Calculated properties

| Formula | Case | Method | Total spin population on the Mo atoms [electrons] | Total spin population on the O atoms [electrons] | Total spin population on the Zr atoms [electrons] |
|---|---|---|---|---|---|
| monoclinic ZrO2 | point defect Mo(Zr), charge +1, spin 1/2, about C1 symmetry | r2SCAN on HSE06 geometries | 0.81 | 0.16 | 0.04 |